Calculated properties

At the PBEsol on HSE06 geometries level, an Al–Ta defect pair (Al_Zr–Ta_Zr) in monoclinic zirconia (charge +1, spin 1/2, about C1 symmetry, nucleus: Ta with 7 O at 1.95 to 2.26 Å, part of the defect, 4.04 Å from the atom with the most spin) (remark: transition-metal guests' couplings missed their lab check; a lower, rearranged state exists; the PAW potential made test molecules' isotropic parts too large; the isotropic part lacks core polarization) shows a Fermi contact term of the ¹⁸¹Ta hyperfine coupling of -0.82 MHz.

According to hybrid DFT (HSE06), a La–Ta defect pair (La_Hf–Ta_Hf) in HfO2 (hafnium oxide) [Pca21, no. 29] (charge -1, spin 1/2, about C1 symmetry, nucleus: Ta with 7 O at 1.94 to 2.26 Å, part of the defect and with the most spin) (remark: transition-metal guests' couplings missed their lab check; much of the isotropic part may be the PAW potential's error; the PAW potential made test molecules' isotropic parts too large; the electron may be partly the host's own; the orbital term is left out, and may be large; the isotropic part lacks core polarization; in a test radical the isotropic part was over 25% off the all-electron value) has a Fermi contact term of the ¹⁸¹Ta hyperfine coupling of -435 MHz.

At the DD-PBE0 on HSE06 geometries level, a N–Ta defect pair (N_O–Ta_Hf) in HfZrO4 (HZO) [Pc, no. 7] (polar orthorhombic phase, Hf and Zr in alternate (001) planes, charge +1, spin 1/2, on the O site with 2 Hf and 1 Zr at a mean 2.11 Å, about C1 symmetry, nucleus: Ta with 1 N at 2.00 Å and 6 O at 2.01 to 2.17 Å, part of the defect, 2.0 Å from the atom with the most spin) (remark: transition-metal guests' couplings missed their lab check; this charge is never the stable one; the PAW potential made test molecules' isotropic parts too large; the isotropic part lacks core polarization) shows a Fermi contact term of the ¹⁸¹Ta hyperfine coupling of -80.2 MHz.